Calculated properties

* Ni2GeSi, (100)-cut slab, about 9 Å thick, with vanadium in place of the outermost germanium: PBE magnetic moment 0.26 μB/atom
* TaVO5 (P21/m): HSE06 theoretical VBM–CBM gap 3.00 eV
* SiGeC2 (Cm, #8): PET-OMat-S (machine-learned potential) formation enthalpy 0.06 eV atom⁻¹
* FeRu (P4/mmm), (110) surface, 3.6 Å film: LDA (remark: doubtful: it includes the strain energy of another functional's geometry) surface energy per unit area 3.49 J/m^2
* delta′-dititanium nitride (I41/amd, #141), (001) face, 11.1 Å thin film: PET-OMAD-S (machine-learned potential) surface energy per unit area 1.90 J/m^2
* Ta2NbV3N6 (P-6): PBE density of states within about 0.4 eV of the Fermi energy 0.234 states/eV per atom
* HfZrN2 (P-6m2, #187): PBEsol (remark: without LO-TO splitting) highest-frequency Γ mode without LO–TO splitting 656 cm⁻¹
* HfRuTiN3 (Imm2, #44), (010) face, 8.3 Å thin film: PBEsol surface energy per unit area 1.41 J/m^2
* titanium nitride, (110) face, 8.9 Å thin film: PET-MAD-S 1.6 (machine-learned potential) surface energy per unit area 3.05 J/m^2
* Sn3SiGe4 (P-43m, #215): r2SCAN density of states within about 0.4 eV of the Fermi energy 0.040 states/eV per atom
* sodium nitrite (Imm2, #44), neutral sodium monovacancy (V_Na), calculated in a cell of 32 atoms: PBE+D3(BJ) net magnetic moment of the simulation cell (spin only) 0.998 μB, largest atomic spin magnetic moment 0.128 μB
* wurtzite cadmium telluride (P63mc, #186), chlorine-on-tellurium substitution (Cl_Te), 1 in every 18 substituted: PBE (remark: doubtful) energy of substitution 0.19 eV